m-ZrO2 (111) slab in vacuum (P21/c, 5 cation layers), HF uptake: 4 per 49 Å² per face by LDA on r2SCAN+rVV10 geometries (remark: not checked against measurements; sensitive to the arrangement of H) -> magnitude of the vacuum potential step across the slab 0.00 eV